Simulation summary

Task: estimate the r2SCAN result for an O vacancy with added N near the interface of orthorhombic Hf0.5Zr0.5O2(100) on amorphous Al2O3 (0.7 Å into the amorphous Al2O3 from interface 1) (remark: one site in one model; the defect moves or rebonds away from this site; includes a wider rearrangement of the stack; the same calculation in HSE06 missed its lab check).
Answer: E(+2/+1) − Ev, orthorhombic Hf0.5Zr0.5O2 1.08 eV and E(+1/-1) − Ev, orthorhombic Hf0.5Zr0.5O2 1.87 eV

Q: What does r2SCAN give for an In atom (bonded to 5 O; to 6 O without the defect; 2.53 Å from the defect) at an O vacancy (charge 0; the missing O was bonded to 1 In and 3 Zn; nearest metals Zn at 1.5 Å, Zn at 2.0 Å, Zn at 2.4 Å, In at 2.5 Å and Zn at 3.1 Å) in amorphous In-Zn mixed oxide with a molar In-to-Zn ratio of 1:5 (remark: such values missed their lab check, which had only other elements; a learned potential made the glass)?
A: The ¹¹⁵In quadrupolar coupling constant C_Q is 235 MHz and the electric-field-gradient (EFG) asymmetry η is 0.46.

Task: estimate the LC-ωPBE-D3(BJ)/SMD//B3LYP-D4 result for the reaction in which HF2⁻, accompanied by NH4⁺, splits the Si–N bond of the silicon nitride model fragment Si(NHSiH3)(NH2)2-NHSiH3 in an aqueous medium (explicit solvation by 3 extra waters, 1 molar etchant in preassociated form, associative channel) (remark: this method missed its lab check).
Answer: Gibbs free energy of the reactant complex relative to the separated reactants at 25 °C 7.8 kJ mol⁻¹, relative Gibbs energy of TS1 (Si-F formation, 25 °C, separated reactants taken as zero) 15.9 kJ mol⁻¹, relative free energy ΔG of the adduct IM1 at 25 °C (separated reactants taken as zero) -45.3 kJ mol⁻¹, G(TS2) − G(separated reactants) for H transfer at 25 °C -27.0 kJ mol⁻¹, free energy of intermediate 2 (an adduct) with respect to the isolated reactants at 25 °C -30.8 kJ mol⁻¹ and ΔG‡ for Si-F bond formation via TS3 measured from the separated reactants at 25 °C -2.0 kJ mol⁻¹

Task: estimate the r2SCAN+rVV10 result for the band of the skeletal bend at Al bonded to four O (mixed with the Ga-O stretch of O bonded to Al, Ga and Zn; the higher in wavenumber of 2 such; one mode per cell) at the reacting site after the step O-AlMe(OiPr)* + H2O → O-Al(OH)(OiPr)* + CH4 (earlier: AlMe2(OiPr) monomer binds at O-H and loses Me as CH4) on amorphous InGaZnO4 slab bearing 6.9 OH per square nanometer of surface (in-plane cell area of 1.2 nm²) (remark: such values missed their lab check in r2SCAN+rVV10; one small patch, and a learned potential made the glass; the product may have lower forms; less sure, as it couples to atoms that were held).
Answer: harmonic vibrational wavenumber ν̃ 537 cm^-1 and ω_harm (D in place of H) 539 cm^-1

Q: What does DD-r2SCAN give for Ti at the La position (Ti_La) in hexagonal La2O3 (#164) (M_tot = 1 μ_B at q = 0, M_tot = 0 μ_B at q = -1, metastable state at q = -1) (remark: a lower electronic state was found; the host also self-traps holes; such values missed their lab check)?
A: The vertical PL energy, valence band hole captured by the defect at q = -1 is 4.39 eV.

Q: What does r2SCAN give for an O atom (bonded to 2 Ga and 1 Zn; 3.97 Å from the defect) at an O vacancy holding one H (charge +1; as H on metal; the missing O was bonded to 2 Ga and 1 Zn; nearest metals Ga at 1.7 Å, Zn at 2.2 Å, Ga at 2.9 Å, Ga at 3.0 Å and Zn at 3.3 Å) in amorphous InGaZnO_x (In/Ga/Zn molar ratio 1/2/1) (remark: not checked against measurements; a learned potential made the glass; includes a lasting rearrangement of the glass; without the cell's charged background, about 0.2 eV higher per unit of positive charge; with the core hole its sign may differ)?
A: The initial-state O 1s core-level shift (CLS) from the mean O binding energy in the defect-free film is -0.28 eV and the initial-state chemical shift of the O 1s XPS binding energy from the same atom's defect-free value is 0.34 eV.

Task: estimate the r2SCAN result for an O atom (bonded to 2 In and 2 Zn; 3.74 Å from the defect) at interstitial H (charge +1; as a hydroxyl; nearest metals Zn at 2.4 Å, In at 2.6 Å, In at 2.7 Å, In at 2.8 Å and Zn at 2.8 Å) in amorphous In-Zn mixed oxide with a molar In-to-Zn ratio of 5:1 (remark: such values missed their lab check; a learned potential made the glass).
Answer: ¹⁷O quadrupole coupling constant (C_Q) -3.13 MHz and electric-field-gradient (EFG) asymmetry η 0.84

Q: What does rev-vdW-DF2 on r2SCAN+rVV10 geometries give for one Xe atom in amorphous GeSe2 (at one cell's bottleneck, centred 2.17 Å from the nearest atom of the undisturbed glass, closest contact Xe to Se 3.50 Å) (remark: not checked against measurements; a learned potential made the glass; the top is approximate, as no saddle converged)?
A: The activation energy for permeation, from the gas phase to the top of the easiest path through the glass is 0.73 eV and the migration barrier from the lowest-energy site to the highest saddle point on the most favorable path through the glass is 1.05 eV.

Q: What does PBEsol give for the band of the bend of OH bonded to Si (mixed with the Si-O stretch of OH bonded to Si; the higher in wavenumber of 2 such; one mode per cell) at the reacting site after the step O-HfCl3* + HCOOH → O-HfCl2(O2CH)* + HCl (earlier: HfCl4 binds at O-H and loses Cl as HCl) on low-cristobalite SiO2(101) (single-silanol coverage: 4.9 nm⁻²) (in-plane cell area of 1.6 nm²) (remark: not checked against measurements; another conformer than in r2SCAN+rVV10; the product may have lower forms; rough, from few k-points)?
A: The absolute IR intensity A per cell (E ∥ surface, both directions summed) is 41 km/mol.

Task: estimate the HSE06 result for a Ge vacancy near the SiO2/Si0.75Ge0.25(110) interface (Si0.75Ge0.25 strained to Si) (in the Si0.75Ge0.25, 2.9 Å away from interface 1, site bonded to 1 germanium and 3 silicon atoms) (remark: one site in one model; not converged with the cell's size; this method missed its lab check).
Answer: effective U for charge state -1 0.28 eV

Q: What does r2SCAN+rVV10 give for the clean GaAs(110) surface after uptake of 0.7 O atoms/nm² (surface area of 1.35 nm² per cell) (remark: a rebuilt layer, which a real surface needn't reach; from a provisional projection)?
A: The baseline mean ICOHP per surviving Ga–As back bond, prior to modification, surface Ga that goes on to bond 1 added O is -5.27 eV and the post-modification mean ICOHP of surviving back bonds to As at surface Ga bonded to 1 added O is -4.51 eV.

Task: estimate the RPBE//r2SCAN+rVV10 result for the reaction O-H* + WF6 → O-WF5* + HF (first ligand exchange) on OH/H-terminated AlN(10-10), with one OH per surface Al and one H per surface N (A = 0.93 nm² per surface cell) (remark: r2SCAN+rVV10 missed its lab check on barriers; other bonds change too).
Answer: ΔE‡ (from the adsorbed state) 0.04 eV and energetic span of the reaction path, desorption included (largest rise from any state to a later one) 0.32 eV